Computed values

1. amorphous InGaZnO4 with a low mass density of 4.75 g cm⁻³, In atom (bonded to 5 O at 2.10 to 2.18 Å), defect-free, quenched sample 6: LAK on r2SCAN geometries (remark: such values missed their lab check, which had only other elements; a learned potential made the glass) C_Q (e²qQ/h) of ¹¹⁵In 240 MHz